Simulation summary

## rock-salt CdSe
MACE-MPA-0 (machine-learned potential) results
ΔE relative to the WZ phase: 151.2 meV atom⁻¹

## hexagonal CdS (P6_3/mmc, No. 194)
PBEsol results
ΔE relative to the WZ phase: 132.8 meV atom⁻¹